DFT results

When a neutral palladium-on-gold antisite defect in tetragonal CrPdAu2 (space group P4/mmm, no. 123) (32-atom cell) is calculated with DFT (r2SCAN), the average nearest-neighbor outward relaxation at the defect site is -0.021 Å and the maximum atomic displacement in the host lattice is 0.038 Å.
We ran DFT (r2SCAN) on a neutral missing lanthanum atom (14-fold site) in orthorhombic Mg3La4 (space group Cmmm, no. 65) (28-atom cell) and found that its average nearest-neighbor outward relaxation at the defect site is -1.559 Å and its maximum atomic displacement in the host lattice is 1.559 Å.
When a neutral gallium-on-arsenic antisite defect (next to 4 Al) in orthorhombic Ga3Al3PAs5 (space group Pmm2, no. 25) (24-atom cell) is calculated with DFT (PBEsol), the average nearest-neighbor outward relaxation at the defect site is 0.033 Å and the maximum atomic displacement in the host lattice is 0.043 Å.
We ran DFT (r2SCAN) on a neutral missing gallium atom (site 2 of 4) in monoclinic InGa4AsSb4 (space group Cm, no. 8) (30-atom cell) and found that its average nearest-neighbor outward relaxation at the defect site is -0.300 Å and its maximum atomic displacement in the host lattice is 0.580 Å.
When a neutral antimony-on-scandium antisite defect in rhombohedral ScZn2SbO6 (space group R3, no. 146) (40-atom cell) is calculated with DFT (r2SCAN), the average nearest-neighbor outward relaxation at the defect site is 0.103 Å and the maximum atomic displacement in the host lattice is 0.141 Å.
When a neutral missing sodium atom in monoclinic NaC2O2 (space group P21/c, no. 14) (40-atom cell) is calculated with DFT (r2SCAN), the average nearest-neighbor outward relaxation at the defect site is 0.138 Å and the maximum atomic displacement in the host lattice is 0.274 Å.
We ran DFT (r2SCAN) on a neutral rhodium-on-aluminum antisite defect in tetragonal Ti2RhPtCu2Al2 (space group P-4m2, no. 115) (32-atom cell) and found that its average nearest-neighbor outward relaxation at the defect site is 0.105 Å and its maximum atomic displacement in the host lattice is 0.248 Å.
When a neutral V-on-In antisite in NbV4In (space group F-43m) (24-atom cell) is calculated with DFT (r2SCAN), the average nearest-neighbor outward relaxation at the defect site is -0.087 Å and the maximum atomic displacement in the host lattice is 0.094 Å.
When a neutral indium-on-gallium antisite defect (site 1 of 4) in monoclinic InGa4NAs4 (space group Cm, no. 8) (30-atom cell) is calculated with DFT (r2SCAN), the average nearest-neighbor outward relaxation at the defect site is 0.138 Å and the maximum atomic displacement in the host lattice is 0.145 Å.
We ran DFT (PBEsol) on a neutral Sn vacancy in TiMnRhSn (space group F-43m) (32-atom cell) and found that its average nearest-neighbor outward relaxation at the defect site is -0.120 Å and its maximum atomic displacement in the host lattice is 0.135 Å.
We ran DFT (r2SCAN) on a neutral Mg vacancy in RbNaMg2Bi2 (space group P4mm) (24-atom cell) and found that its average nearest-neighbor outward relaxation at the defect site is -0.027 Å and its maximum atomic displacement in the host lattice is 0.380 Å.
When a neutral missing palladium atom (next to 12 Pd) in cubic Pd7Cu (space group Fm-3m, no. 225) (32-atom cell) is calculated with DFT (r2SCAN), the average nearest-neighbor outward relaxation at the defect site is -0.049 Å and the maximum atomic displacement in the host lattice is 0.049 Å.
We ran DFT (r2SCAN) on a neutral missing molybdenum atom (site 1 of 2) in monoclinic TaWMo2N4 (space group C2, no. 5) (24-atom cell) and found that its average nearest-neighbor outward relaxation at the defect site is 0.057 Å and its maximum atomic displacement in the host lattice is 0.081 Å.
We ran DFT (r2SCAN) on a neutral missing scandium atom (8-fold site) in triclinic Sc3Si5 (space group P1, no. 1) (32-atom cell) and found that its average nearest-neighbor outward relaxation at the defect site is -0.097 Å and its maximum atomic displacement in the host lattice is 0.185 Å.
We ran DFT (r2SCAN) on a neutral missing titanium atom in cubic Ti2WNi (space group Fm-3m, no. 225) (32-atom cell) and found that its average nearest-neighbor outward relaxation at the defect site is -0.064 Å and its maximum atomic displacement in the host lattice is 0.153 Å.
We ran DFT (r2SCAN) on a neutral Ti-on-In antisite in TiCu9In2 (space group C2/m) (36-atom cell) and found that its average nearest-neighbor outward relaxation at the defect site is -0.055 Å and its maximum atomic displacement in the host lattice is 0.329 Å.
We ran r2SCAN+rVV10 on a neutral sulfur-on-chlorine antisite defect in orthorhombic chromium sulfide chloride (space group Pmmn, no. 59) (24-atom cell) and found that its average nearest-neighbor outward relaxation at the defect site is -0.062 Å and its maximum atomic displacement in the host lattice is 0.062 Å.
We ran DFT (r2SCAN) on a neutral missing zirconium atom in hexagonal Zr2AgZn6 (space group P6/mmm, no. 191) (27-atom cell) and found that its average nearest-neighbor outward relaxation at the defect site is -0.031 Å and its maximum atomic displacement in the host lattice is 0.090 Å.
When a neutral Ga-on-In antisite (site 1 of 2) in In2Ga2Al3Sb7 (space group P1) (28-atom cell) is calculated with DFT (r2SCAN), the average nearest-neighbor outward relaxation at the defect site is -0.131 Å and the maximum atomic displacement in the host lattice is 0.146 Å.
When a neutral Ni-on-Ga antisite (4-fold site) in SrPtNiGa2 (space group P4/nmm) (30-atom cell) is calculated with DFT (r2SCAN), the average nearest-neighbor outward relaxation at the defect site is 0.008 Å and the maximum atomic displacement in the host lattice is 0.079 Å.
When a neutral missing hafnium atom (3-fold site) in monoclinic Hf4ZnN2 (space group P21/m, no. 11) (28-atom cell) is calculated with DFT (r2SCAN), the average nearest-neighbor outward relaxation at the defect site is 0.099 Å and the maximum atomic displacement in the host lattice is 0.327 Å.
When a neutral Ir-on-Nb antisite in NbIr2Rh (space group P4/mmm) (32-atom cell) is calculated with DFT (r2SCAN), the average nearest-neighbor outward relaxation at the defect site is -0.017 Å and the maximum atomic displacement in the host lattice is 0.024 Å.
We ran DFT (r2SCAN) on a neutral missing zinc atom in orthorhombic Cd3ZnO4 (space group Cmmm, no. 65) (32-atom cell) and found that its average nearest-neighbor outward relaxation at the defect site is 0.251 Å and its maximum atomic displacement in the host lattice is 0.360 Å.
We ran DFT (r2SCAN) on a neutral missing phosphorus atom (site 4 of 4) in trigonal GaAl5P4As2 (space group P3m1, no. 156) (36-atom cell) and found that its average nearest-neighbor outward relaxation at the defect site is -0.202 Å and its maximum atomic displacement in the host lattice is 0.437 Å.
When a neutral Ga vacancy (next to 6 Ga, 3 Hf and 3 V) in HfV3Ga2N2 (space group P3m1) (32-atom cell) is calculated with DFT (r2SCAN), the average nearest-neighbor outward relaxation at the defect site is 0.000 Å and the maximum atomic displacement in the host lattice is 0.064 Å.
When a neutral missing chromium atom in cubic TaWCr2 (space group Fm-3m, no. 225) (32-atom cell) is calculated with DFT (r2SCAN), the average nearest-neighbor outward relaxation at the defect site is -0.051 Å and the maximum atomic displacement in the host lattice is 0.109 Å.
We ran DFT (r2SCAN) on a neutral scandium-on-gallium antisite defect in cubic Sc2CoGa (space group Fm-3m, no. 225) (32-atom cell) (remark: not the ground state) and found that its average nearest-neighbor outward relaxation at the defect site is 0.088 Å and its maximum atomic displacement in the host lattice is 0.088 Å.
When a neutral Mg vacancy (site 1 of 2) in Mg3ZnO4 (space group C2/c) (32-atom cell) is calculated with DFT (r2SCAN), the average nearest-neighbor outward relaxation at the defect site is 0.133 Å and the maximum atomic displacement in the host lattice is 0.140 Å.
When a neutral missing silver atom in tetragonal CoNi2AgAl4 (space group P4/mmm, no. 123) (32-atom cell) is calculated with DFT (r2SCAN), the average nearest-neighbor outward relaxation at the defect site is -0.049 Å and the maximum atomic displacement in the host lattice is 0.093 Å.
We ran DFT (r2SCAN) on a neutral missing titanium atom in orthorhombic zinc orthotitanate (space group Imma, no. 74) (28-atom cell) and found that its average nearest-neighbor outward relaxation at the defect site is 0.221 Å and its maximum atomic displacement in the host lattice is 0.333 Å.
We ran DFT (r2SCAN) on a neutral missing germanium atom (9-fold site) in hexagonal BaPd6Ge4 (space group P-6m2, no. 187) (33-atom cell) and found that its average nearest-neighbor outward relaxation at the defect site is -0.025 Å and its maximum atomic displacement in the host lattice is 0.042 Å.
We ran hybrid DFT (HSE06) on a neutral Sc-on-In antisite (site 4 of 4) in ScIn4AlN6 (space group C2) (36-atom cell) and found that its average nearest-neighbor outward relaxation at the defect site is -0.053 Å and its maximum atomic displacement in the host lattice is 0.058 Å.